First-principles data

r²SCAN predicts that Gd2O4SiTe (Pbcm) has a distance to the next conduction band of its spin of 0.00 eV, a hole mass of 0.98 m_e, a hole density of states mass of 4.0 m_e, an effective density of valence states at 300 K of 2e+20 per cm³ and a distance to the next valence band of its spin of 0.00 eV.

r²SCAN gives LiCmF4 (I41/a) a distance to the next conduction band of its spin of 0.00 eV, a hole density of states mass of 49 m_e, an effective density of valence states at 300 K of 8.6e+21 per cm³ and a distance to the next valence band of its spin of 0.17 eV.

r²SCAN predicts that F6KNp (P-31c) has a distance to the next conduction band of its spin of 0.00 eV, a distance to the conduction bottom of the other spin of 0.50 eV, a hole density of states mass of 27 m_e, an effective density of valence states at 300 K of 3.6e+21 per cm³, a distance to the next valence band of its spin of 0.00 eV and a distance to the valence top of the other spin of 2.75 eV.

r2SCAN+U gives AgF6FeRb2 (Fm-3m) a distance to the next conduction band of its spin of 0.00 eV, a hole mass of 1.7 m_e, a hole density of states mass of 3.0 m_e, an effective density of valence states at 300 K of 1.3e+20 per cm³ and a distance to the next valence band of its spin of 0.23 eV.